Simulation summary

We ran PBEsol on BeHgS2 (Cm) (biaxial ε_∥ = +0.75%, (001) plane) (remark: doubtful) and found that its total (electronic + ionic) dielectric constant is 14.0. We ran PBEsol on RbClF2 (R-3m) and found that its total (electronic + ionic) dielectric constant is 5.9.